Formula; Space group; System; Theory; Remark; Result
GaSe; -; sheet; optB88-vdW; -; electron affinity 4.29 eV
orthorhombic LaPd; Cmcm; -; DFT-r2SCAN; -; "electronic density of states near the Fermi level (within about 0.2 eV) 0.744 states/eV per atom; ⟨v_F⟩ 5.121 10⁵ m/s; temperature of fusion (T_fus) 1275 K"
ScAlN2; R-3m; R-3m order with 12% unlike pairs; DFT (LDA); doubtful: it includes the strain energy of another functional's geometry; energy difference ΔE with respect to the R-3m arrangement having 25% dissimilar-atom pairs 0.916 meV/atom
rhombohedral MgCdS₂; R3m; +3% biaxial (10-10) strain at constant perpendicular cell length; DFT-PBE; -; theoretical E_g (direct) 1.702 eV
hcp metallic silver; -; -0.5% strain applied along the [0001] axis; PET-OMAD-S (machine-learned potential); without LO-TO splitting; highest phonon wavenumber at q = 0 (without LO–TO splitting) 171 cm-1
niobium(IV) sulfide; -; 2D form, fixed MoS₂ cell; DFT-PBE; -; "electronic density of states near the Fermi level (within about 0.4 eV) 0.491 states/eV per atom; maximum phonon frequency at Γ (simulation cell) 415.1 cm-1"
Ba2FeNbO6; P4/mmm; -; PET-OMat-S (machine-learned potential); not the ground state; "isotropic shear modulus μ (Hill approximation) 87.40 GPa; Young's modulus E in the Hill approximation 216.7 GPa; elastic modulus C11 273.3 GPa; elastic modulus C12 88.94 GPa; elastic modulus C13 86.33 GPa; elastic modulus C33 195.3 GPa"
Mo6InS8; R-3; -1.5% biaxial strain in the (0001) plane; DFT-PBEsol; -; "energy relative to the unstrained structure 2.010 meV/atom; average in-plane stress (tensile positive) -1.132 GPa"
K2PtSeS; Pmmm; -; PET-OMat-S (machine-learned potential); -; lowest Γ-point phonon frequency excluding acoustic modes (imaginary reported as negative) 31.75 cm-1
monoclinic TaZrTi₂N₄; C2/m; -; DFT (LDA); doubtful: it includes the strain energy of another functional's geometry; formation energy -2.17 eV per atom
trigonal InGa₇Se₇S; P3m1; +2% strain applied along the [11-20] axis; SevenNet-0+D3(BJ) (machine-learned potential); -; "energy relative to the unstrained structure 2.091 meV/atom; uniaxial tensile stress (negative in compression) 1.310 GPa"
tetragonal Zn₂SSe; P-4m2; -; GW (G0W0 from PBEsol); -; theoretical E_g (direct) 2.367 eV
rhombohedral ZrTiN₂; R-3m; +2% biaxial (0001) strain at constant perpendicular cell length; LAK; -; electronic density of states near the Fermi level (within about 0.2 eV) 0.389 states/eV per atom
CsCl-type ruthenium monosilicide; -; -; RPBE; -; "Poisson's ratio (Voigt–Reuss–Hill average) 0.319; longitudinal wave speed c_L in a polycrystal 6.789 km s⁻¹; v_t (polycrystal) 3.504 km s⁻¹; Debye temperature from elastic constants 499.1 K"
Pt2Pd2GeSi; Cm; -; DFT-PBEsol; -; "unit-cell edge length a 7.239 Å; b lattice parameter 3.934 Å; unit cell dimension c 13.35 Å; theoretical density 12.38 g cm⁻³; mean distance to the closest neighbouring atom 2.445 Å; angle between the a and c axes of the conventional cell 96.59 °"
tetragonal NbW₂Ge₃Si₃; I4mm; biaxially strained by -2% in the (100) plane; DFT-PBEsol; -; "electronic density of states near the Fermi level (within about 0.2 eV) 0.234 states/eV per atom; average in-plane stress (tensile positive) -8.036 GPa"